{"compound": "FeSi(100) with an IrO2(110) overlayer", "method": "r²SCAN+rVV10", "remark": "this method failed a lab check: work of separation", "work of separation [J/m²]": 3.01}